{"compound": "baddeleyite-type hafnium dioxide", "system": "Mg replacing Hf, lowest-energy structure taken separately for each charge", "method": "HSE06", "remark": "not checked against measurements", "transition level above the valence band top at a hydrostatic volume change of -1.5% (0/-2) [eV]": 1.354, "transition level above the valence band top at a hydrostatic volume change of +1.5% (0/-2) [eV]": 1.310, "transition level above the valence band top at -2% biaxial strain in the (001) plane (0/-2) [eV]": 1.451, "transition level above the valence band top at +2% biaxial strain in the (001) plane (0/-2) [eV]": 1.275, "transition level above the valence band top at -1% strain under uniaxial stress along [100] (0/-2) [eV]": 1.358, "transition level above the valence band top at +1% strain under uniaxial stress along [100] (0/-2) [eV]": 1.303}
{"compound": "clean AlN (101̄0)", "system": "reaction Ga (adatom) + Al (top layer) → Ga (top layer) + Al (adatom) (incorporation of an adatom), 1.23 nm² surface cell", "method": "HSE06-D3(BJ)//r2SCAN+rVV10", "remark": "not checked against measurements", "incorporation energy (negative if favourable) [eV]": 1.55}
{"compound": "bare (110) face of molybdenum", "system": "reaction [C5H7O2]* + MoCp2H2 → H* + [C5H7O2]MoH(C5H5)2* (MoCp2H2 = bis(cyclopentadienyl)dihydridomolybdenum) at a full inhibitor layer of acetylacetone (enol) (bound by Hacac → C5H7O2* + ½ H2; 3.3 per nm²), 1.54 nm² periodic slab, gas held at 10 Pa", "method": "transition-state theory on rev-vdW-DF2//r2SCAN+rVV10", "remark": "not checked against measurements; from a constrained structure, not a true saddle; its electronic state is in doubt; the final products' energy is unknown; with estimated vibrations", "log10 of the net rate per site in s⁻¹, ignoring competing reactions (150 °C)": -72.6, "log10 of the net rate per site in s⁻¹, ignoring competing reactions (250 °C)": -59.0, "log10 of the net rate per site in s⁻¹, ignoring competing reactions (350 °C)": -49.7}
{"compound": "H-covered GaN(000-1)", "system": "reaction GaCH3(g) + H* → GaH(CH3)* (insertion in a surface bond) at a surface N atom, H on three top atoms in four, 1.05 nm² cell", "method": "r2SCAN+rVV10", "Ga-N distance at the transition state (a bond that the reaction forms) [Å]": 3.11, "Ga-H distance at the transition state (a bond that the reaction forms) [Å]": 1.75, "N-H distance at the transition state (a bond that the reaction breaks) [Å]": 1.58, "lower bound on the transition state's imaginary frequency [cm-1]": 1034}
{"compound": "N dopant at the O site of amorphous In-Zn-O with cation ratio In:Zn = 2:1", "system": "site-averaged value", "method": "HISS", "remark": "a learned potential made the glass; not checked against measurements, and a related check on crystals missed", "transition level below conduction band (+1/-1) [eV]": 0.64, "transition level above valence band (+1/-1) [eV]": 2.14}
{"compound": "gas-phase dissociative electron attachment e⁻ + IrCp(CO)(SMe2) → Ir(CO)(SMe2)⁻ + Cp", "method": "ωB97M-V//ωB97X-D3(BJ)", "remark": "not checked against measurements", "thermochemical threshold energy at 0 K [eV]": 3.08}
{"compound": "In-Ga-Zn oxide (amorphous, 2:3:1 metal atomic ratio)", "system": "Ga atom (bonded to 4 O; 3.52 Å from the defect) at an O vacancy holding two H (charge +2; as one H on metal and a hydroxyl; the missing O was bonded to 1 In and 2 Ga; nearest metals Ga at 2.0 Å, In at 2.0 Å, Ga at 2.5 Å, Zn at 3.5 Å and Ga at 3.5 Å)", "method": "r2SCAN", "remark": "such values missed their lab check; a learned potential made the glass", "quadrupole coupling C_Q of ⁷¹Ga [MHz]": 9.6, "field-gradient asymmetry η": 0.27}
{"compound": "GaAs", "space_group": "F-43m", "system": "ordered alloy with B on 1 of 8 Ga sites, neutral Ga7BAs8 cell of symmetry F-43m, in shear on (111) along [11-2], other stresses relaxed", "method": "r2SCAN", "strain normal to the plane (at 1.4% shear strain) [%]": 0.0, "strain normal to the plane (at 3.5% shear strain) [%]": 0.0, "strain normal to the plane (at 7% shear strain) [%]": 0.1, "strain normal to the plane (at 10.5% shear strain) [%]": 0.2, "strain normal to the plane (at 14% shear strain) [%]": 0.2, "strain normal to the plane (at 17.5% shear strain) [%]": 0.3}